{"formula": "Ge at the Σ5 (001) twist GB in bcc Mo", "case": "most stable site, one solute atom per 0.99 nm²", "xc": "r2SCAN", "shortest Ge-Mo distance from the solute [Å]": 2.55, "Bader charge of solute Ge [e]": -0.66, "Voronoi volume of the Ge solute [Å^3]": 15.6}